crystal & space group & method & result \\
\hline
Ru$_5$WSc$_2$B$_2$ & P4/mbm & DFT-r2SCAN & maximum ρλ over the transport axes 22.6 ×10⁻¹⁶ Ω m² \\
SnCa & Cmcm & DFT-r2SCAN & volume-normalised absorption cross-section of a small spherical particle in water over 400–700 nm 10 μm²/μm³; volume-normalised absorption cross-section of a small spherical particle in water over 700–1350 nm 3.9 μm²/μm³ \\
NdCuAl3 & I4mm & DFT-r2SCAN & 450 nm reflectance 58 %; 550 nm reflectance 58 %; 633 nm reflectance 57 %; 650 nm reflectance 57 % \\
Al$_2$Cu$_4$ZrSr & P$\bar{6}$m2 & DFT-r2SCAN & 450 nm reflectance 52 %; 550 nm reflectance 52 %; 633 nm reflectance 49 %; 650 nm reflectance 50 % \\